Within r²SCAN+rVV10, C2H6 adsorbed on bare hexagonal La2O3(0001) (coverage 0.83 per nm², intact) is found to have a shortest bond from adsorbate C to surface La of 3.34 Å, a largest change in C-H bond length on adsorption of 0.004 Å and a largest change in C-C bond length on adsorption of -0.001 Å.